Eu4OCl6 (P63mc, no. 186) by r2SCAN+rVV10 → bulk modulus B 44 GPa
grumiplucite (Bi2HgS4) by r2SCAN+rVV10 → bulk modulus B 36 GPa